Formula  Symmetry  System  Theory  Remark  Calculated VBM–CBM gap [eV]
Ti5MnRh4  P4/mmm  (101) surface, 5.8 Å film  GGA-PBEsol  -  0.00
Ni4PdFe  C2/m, No. 12  (100) surface, t_film = 3.8 Å  r²SCAN  -  0.00
SnCd2GeAs4  I-42m, No. 121  (100) surface, t_film = 14.7 Å  r²SCAN+D3(BJ)-ATM  doubtful: the gap is so narrow that the bands may be crossed or inverted  0.11
CaLaAlS4  P21/m  -  HSE  -  2.55
Cu2GeO3  Cc  (010) surface, 10.6 Å film  HSE  -  1.77
Sr2NbN3  C2/c  (001) surface, 12.5 Å film  sX-LDA  -  2.40
ordered Mg0.5Hg0.5I  -  (11-20)-oriented slab, film thickness ~8 Å, plane indexed on the ordered lattice  r²SCAN+D3(BJ)  -  2.52
ordered Ba5As0.5P2.5  Amm2, No. 38  -  GGA-PBEsol  -  0.00
Mn2Ag2AlS6  C2/m  (110) surface, 9.7 Å film  r²SCAN  -  0.16
Au3Pd2La3  Cmcm, No. 63  -  GGA-PBEsol  -  0.00
Ge  P4_2/mnm, No. 136  -  LDA  -  0.83
ZnSnSSe  R3m, No. 160  two-dimensional (2D) nanosheet, layer count 2  HSE06@PBE  -  1.90
SnPdSe4  C2/m, No. 12  two-dimensional (2D) nanosheet, layer count 4  rVV10  -  0.25
NiIrScY  F-43m, No. 216  (110) surface, t_film = 9.2 Å  HISS  -  0.00
PdPtZrSc  -  (110)-oriented slab, thickness ≈ 9 Å, Cu substituted for the outermost Pd  N12  -  0.00
RhCu8  I4/mmm  -  v2-sregTM  -  0.00